First-principles data

RPBE gives the Σ5 (310)[001] symmetric tilt grain boundary in bcc Mo (loading along the GB normal at 0 K, no Poisson relaxation, 26-site bicrystal cell, narrowest dimension 3.2 Å, GB separation 13 Å, cutoff 450 eV, strain from clean bicrystal length L0, σ > 0 in tension) a normal stress under 0% tensile strain of -0.6 GPa, a normal stress under 3% tensile strain of 9.7 GPa, a normal stress under 6% tensile strain of 18.0 GPa, a normal stress under 9% tensile strain of 24.1 GPa, a normal stress under 12% tensile strain of 28.6 GPa and a normal stress under 13.5% tensile strain of 30.1 GPa. RPBE gives Sb replacing Cu at the Σ5 [001](310) symmetrical tilt boundary of fcc Cu (areal density of 1 Sb per 0.20 nm² of interface, extension normal to the interface at 0 K, in-plane cell vectors frozen, 40-site bicrystal, minimum width 3.6 Å, interfaces 12 Å apart, strain relative to the Sb-free bicrystal length, tensile stress positive) (remark: not fully relaxed) a normal stress under 18.75% tensile strain of 7.8 GPa, a normal stress under 19.5% tensile strain of 7.9 GPa and a normal stress under 21% tensile strain of 7.6 GPa.